Calculated properties

Formula; Symmetry; System; Theory; Remark; Perpendicular strain ε_⊥ along the (001) normal [%]
Li2SrNb2O7; I4/mmm; -1% biaxial strain in the (001) plane; hybrid DFT (HSE06); -; 1.381
HfTiO4; P-421m; biaxially strained by +0.8% in the (001) plane; DFT-PBEsol; -; -0.480
CeRu2As2; I4/mmm; biaxially strained by -1% in the (001) plane; DFT-PBEsol; -; 1.111
BaPdSiGe2; I4mm; biaxially strained by +1.5% in the (001) plane; DFT (r2SCAN); -; -1.182
Sr2CuPd3P4; P-4m2; biaxially strained by +3% in the (001) plane; DFT (r2SCAN); -; -2.928
CrCo3; I4/mmm; +0.5% biaxial strain in the (001) plane; DFT-PBEsol; doubtful; -0.472
Y2Ni3MnGe4; P-4m2; biaxially strained by -0.8% in the (001) plane; DFT (r2SCAN); -; 0.772
ZrAl3-type Pd3In; I4/mmm; +1% biaxial strain in the (001) plane; DFT (r2SCAN); -; -1.501
MgCd2Hg2Se5; I-4m2; biaxially strained by +0.8% in the (001) plane; hybrid DFT (HSE06); -; -1.128
Zr5Te4; I4/m; biaxially strained by +0.8% in the (001) plane; DFT (r2SCAN); -; -0.633
TaPt6Sn; P4/mmm; biaxially strained by -1.5% in the (001) plane; DFT (r2SCAN); -; 1.726
BaMn2Ge2; I4/mmm; biaxially strained by +2% in the (001) plane; DFT-PBEsol; -; -2.875